Computed values

rev-vdW-DF2 predicts that Rh(CH2CHCH2)(CO)(ads) on RhAl(110) with Al/Rh termination has a shortest Rh-Al distance (adsorbate Rh, surface Al) of 2.40 angstrom, a nearest-neighbour distance from adsorbate Rh to surface Rh of 2.74 angstrom, a shortest C-Rh distance (adsorbate C, surface Rh) of 2.03 angstrom, a longest intra-adsorbate Rh-C bond length of 2.21 angstrom, a longest intra-adsorbate C-C bond length of 1.42 angstrom and an internal C-O bond length of the adsorbate of 1.18 angstrom.